In experiments on MoF3 (VF3 type, rhombohedral, R-3c), the density is 4.64 g/cm³ (powder, directly observed density, not X-ray).
Q: What does r2SCAN+U give for MoF3 (space group R32)?
A: The ρ is 4.33 g cm⁻³ and the energy relative to competing phases is 107 meV per atom.

Task: estimate the r²SCAN result for Cu2SCl (space group P-4m2).
Answer: ρ 4.36 g cm⁻³, energy relative to competing phases -6 meV per atom, crystal binding energy relative to isolated atoms 3.48 eV per atom and density of states at the Fermi level 0.53 per eV per atom

Task: estimate the r²SCAN result for Bi2In2Na2Sb5As (space group Pmn21).
Answer: ρ 5.82 g cm⁻³, energy relative to competing phases 19 meV per atom and crystal binding energy relative to isolated atoms 2.50 eV per atom

Q: What does r2SCAN+rVV10 give for Mg2HgCdSe4 (space group I-42m)?
A: The ρ is 5.16 g cm⁻³, the energy relative to competing phases is 23 meV per atom and the crystal binding energy relative to isolated atoms is 3.01 eV per atom.

Q: What does r2SCAN+D4 give for pyrophyllite dehydroxylate (Al2Si4O11)?
A: The ρ is 2.61 g cm⁻³ and the energy relative to competing phases is 52 meV per atom.

Q: What does r²SCAN give for AlSiCN (space group P3m1)?
A: The ρ is 3.24 g cm⁻³, the energy relative to competing phases is 38 meV per atom and the crystal binding energy relative to isolated atoms is 6.09 eV per atom.

Q: What does r²SCAN give for Pt5ZnAs (space group P4/mmm)?
A: The ρ is 16.90 g cm⁻³, the energy relative to competing phases is -6 meV per atom, the crystal binding energy relative to isolated atoms is 5.01 eV per atom and the density of states at the Fermi level is 0.45 per eV per atom.

Task: estimate the r²SCAN result for NbNi4Zn (space group F-43m).
Answer: ρ 9.01 g cm⁻³, energy relative to competing phases 74 meV per atom, crystal binding energy relative to isolated atoms 4.62 eV per atom and density of states at the Fermi level 0.72 per eV per atom

Q: What does PBEsol give for LiTlS (space group P4/nmm)?
A: The ρ is 6.40 g cm⁻³ and the energy relative to competing phases is 36 meV per atom.

Task: estimate the r2SCAN+rVV10 result for CuCsTe (space group P63/mmc).
Answer: ρ 5.45 g cm⁻³, energy relative to competing phases 45 meV per atom and crystal binding energy relative to isolated atoms 3.15 eV per atom

In the lab, ZnF2 (P42/mnm) shows a density of 4.84 g/cm³ (tetragonal) and a cohesive energy of 244.8 kcal/mol (experimental atomization energy per formula unit).
Task: estimate the r²SCAN result for rutile ZnF2 (space group P42/mnm).
Answer: ρ 4.94 g cm⁻³, energy relative to competing phases -2561 meV per atom and crystal binding energy relative to isolated atoms 3.64 eV per atom

Experiment gives Y2GeO5 (phase not stated) a density of 4.83 g/cm³.
Task: estimate the r²SCAN result for Y2GeO5 (space group Pnma).
Answer: ρ 5.25 g cm⁻³, energy relative to competing phases -1 meV per atom and crystal binding energy relative to isolated atoms 6.47 eV per atom